Computed values

[DFT-r2SCAN] BST50 (space group Amm2) (remark: doubtful: it includes the strain energy of another functional's geometry): heat of formation = -3.2 eV atom⁻¹
[PBE+D3(BJ)] AsP2 (space group P21/m): heat of formation = 0.1 eV atom⁻¹
[SevenNet-0 (machine-learned potential)] TiTaCr2C2 (space group P4mm): heat of formation = -0.5 eV atom⁻¹
[PET-OMAD-S (machine-learned potential)] Ta3C2Si (space group P-3m1): heat of formation = -0.5 eV atom⁻¹
[PBE+U] RbMnPtF5 (space group Imma): heat of formation = -2.4 eV atom⁻¹
[DFT-PBEsol] Cu2InAlO4 (space group P2/m) (remark: doubtful: it includes the strain energy of another functional's geometry): heat of formation = -1.6 eV atom⁻¹
[RPBE] AlPb2TaO6 (space group Pmm2) (remark: doubtful: it includes the strain energy of another functional's geometry): heat of formation = -2.0 eV atom⁻¹
[DFT-PBE] LuHf2NbO8 (space group Cmm2) (remark: doubtful: it includes the strain energy of another functional's geometry): heat of formation = -3.3 eV atom⁻¹
[MACE-MPA-0 (machine-learned potential)] TiVC (space group P3m1): heat of formation = -0.6 eV atom⁻¹
[DFT (LDA)] alpha-cristobalite-like carbon dioxide: heat of formation = -1.2 eV atom⁻¹
[DFT-PBE] Zr2Cr6Fe11 (space group R-3m): heat of formation = 0.0 eV atom⁻¹
[DFT-PBEsol] Sr2AgO6I (space group Fm-3m) (remark: doubtful): heat of formation = -1.6 eV atom⁻¹
[PBE+D4] NaCuH2O2 (space group C2): heat of formation = -0.9 eV atom⁻¹
[DFT-PBE] HfO2 (space group P42/nmc) (remark: doubtful: it includes the strain energy of another functional's geometry): heat of formation = -3.6 eV atom⁻¹; vs experiment: HfO2 (monoclinic, P21/c): formation enthalpy = -1140 kJ/mol, or -3.93 eV/atom (298 K)
[SevenNet-0 (machine-learned potential)] copper(II) chloride (space group P4/mmm) (remark: doubtful: it includes the strain energy of another functional's geometry): heat of formation = -0.4 eV atom⁻¹; vs experiment: CuCl2 (C2/m): formation enthalpy = -52.3 kcal/mol (298 K)
[PBE+D3] Al3PAs2 (space group Cm) (remark: doubtful: it includes the strain energy of another functional's geometry): heat of formation = -0.5 eV atom⁻¹